{"formula": "Sr3CaRhO6", "sg": "R-3c", "case": "(10-11) surface, ending in Sr over O and, on the other side, ending in O over SrCa", "xc": "r2SCAN", "average surface formation energy [J m-2]": 1.24, "average tensile surface stress (τ11 + τ22)/2 [N/m]": 0.2}
{"formula": "Sr2ZnP2", "sg": "Ibam", "case": "Zn on P's site", "xc": "r²SCAN+rVV10 with HSE06 band edges", "(3+/2+) charge transition level above the VBM [eV]": 0.12, "(3+/2+) charge transition level below the CBM [eV]": 1.28, "(2+/+) charge transition level above the VBM [eV]": 0.47, "(2+/+) charge transition level below the CBM [eV]": 0.93}
{"formula": "YZnGa", "sg": "P63/mmc", "case": "(10-10) surface, ending in half a plane of Y over ZnGa", "xc": "r2SCAN", "specific surface energy [J m-2]": 1.70}
{"formula": "Zn4P6N12S", "sg": "I-43m", "case": "C_N, in equilibrium with the phases into which the crystal would decompose", "xc": "r²SCAN with HSE06 band edges", "formation energy in the +1 charge state with the Fermi level at the valence band maximum [eV]": 1.81, "formation energy in the 0 charge state with the Fermi level at the valence band maximum [eV]": 2.34, "formation energy in the -1 charge state with the Fermi level at the valence band maximum [eV]": 4.85}
{"formula": "cubic perovskite HgRbF3", "case": "fluorine vacancy diffusion, ion charge: -1, path: the easiest", "xc": "r²SCAN on a learned potential's paths", "E_mig [eV]": 0.20}
{"formula": "h-BN", "sg": "P6_3/mmc", "case": "(H_i + H_i) complex", "xc": "PBE0", "remark": "H_i–H_i(+2) is lower with its parts further apart", "(2+/0) charge transition level above the VBM [eV]": 1.45}
{"formula": "sudovikovite (PtSe2)", "xc": "r²SCAN+rVV10", "density of states at the Fermi level with spin-orbit coupling [per eV per atom]": 0.09}
{"formula": "wurtzite GaP", "sg": "P6_3mc", "case": "Va_P, in the growth that favours it most", "xc": "r²SCAN with HSE06 band edges", "remark": "further charges may be stable", "formation energy in the -3 charge state with the Fermi level at the valence band maximum [eV]": 7.02}
{"formula": "Ho2Zn(SO4)2(TeO3)2", "sg": "P-1", "case": "(010) surface, ending in O over O and OTe, from the bulk band edges", "xc": "r2SCAN", "remark": "4f levels left out", "valence band maximum below the vacuum level [eV]": 7.52}
{"formula": "Mo2SeS3", "sg": "P3m1", "case": "F_S, site 1a at 0 0 0.37", "xc": "r²SCAN+rVV10 with HSE06 band edges", "remark": "further charges may be stable", "N_unpaired (q = +1)": 0.00, "N_unpaired (q = 0)": 1}
{"formula": "Cu2MnIn", "sg": "Fm-3m", "case": "(111) surface, ending in half a plane of In over Cu", "xc": "r2SCAN", "μ_loc (topmost Mn atoms) [μ_B]": 3.98}
{"formula": "Ge2ON2", "sg": "Cmc2_1", "case": "C_O", "xc": "HSE06", "remark": "further charges may be stable", "(4+/3+) charge transition level above the VBM [eV]": 0.18, "(4+/3+) charge transition level below the CBM [eV]": 4.25, "(3+/2+) charge transition level above the VBM [eV]": 0.38, "(3+/2+) charge transition level below the CBM [eV]": 4.05, "(2+/0) charge transition level above the VBM [eV]": 1.26, "(2+/0) charge transition level below the CBM [eV]": 3.18}